With DFT (LDA), we obtain for AuCuSi (space group F$\bar{4}$3m) a minimum optical phonon frequency ω$_{min}$ at the Γ point (imaginary modes negative) of 131.9 cm^-1.
With HSE12s, we obtain for Li$_4$ZrS$_4$ (space group I$\bar{4}$2m) a minimum optical phonon frequency ω$_{min}$ at the Γ point (imaginary modes negative) of 120.5 cm^-1.
Calculations on wurtzite-stannite MgCu$_2$SiS$_4$ (biaxially strained by -1.2% in the (010) plane) with DFT (r2SCAN) yield a minimum optical phonon frequency ω$_{min}$ at the Γ point (imaginary modes negative) of 59.79 cm^-1, a relative permittivity ε$_r$ (electronic contribution, averaged over directions) of 6.044 and a long-wavelength refractive index n$_∞$ averaged over polarisation directions of 2.458.
With HISS, we obtain for BaZnIn$_3$ (space group I4mm) a minimum optical phonon frequency ω$_{min}$ at the Γ point (imaginary modes negative) of 57.76 cm^-1.